Calculated properties

transition-state theory on HSE06-D3(BJ)//r2SCAN+rVV10 predicts that the reaction Ru(C5H5)* + H2 → RuH* + CpH on amorphous SiO2 with 4.1 OH per nm², carrying the product of O-H* + RuCp2 → O-Ru(C5H5)* + CpH (cell footprint 1.45 nm², gas pressure set to 10 Pa) (remark: not checked against measurements; one patch of a glass that a learned potential made; the precursor's own reaction is doubtful; the slab has a lower form) has a kB T² d ln k_des/dT for the gaseous product at 250 °C of 3.61 eV and a log10 k_des (k_des in s⁻¹) for the gaseous product at 250 °C of -16.1.